Calculated properties

gas-phase reaction ScCp2(NHtBu) → ScCp2 + NHtBu
functional: PBE0-D3(BJ)
d_reactant(Sc-N), leaving ligand: 2.011 angstrom
total Mayer-Wiberg bond order to the leaving ligand: 0.96
relaxed force constant (1/compliance constant) of the scissile bond: 231 N/m
Q_Bader(L), L = leaving ligand, reactant geometry: -0.62 e
electronic bond dissociation energy without fragment relaxation: 381 kJ/mol